| crystal | space group | theory | states at the Fermi level [per eV per atom] |
|---|---|---|---|
| tetragonal Ge4La10N3 | I4/mmm, no. 139 | r2SCAN meta-GGA | 0.60 |